According to PET-MAD, zirconium tin carbide MAX phase (temperature: 1600) has a mean CLTE, 300 K to 1600 K (MD, universal potential) of 9.4 10⁻⁶/K and a difference between the highest and lowest axial thermal expansion coefficients over 300–1600 K from molecular dynamics with a universal machine-learning potential of 2.5 10⁻⁶/K.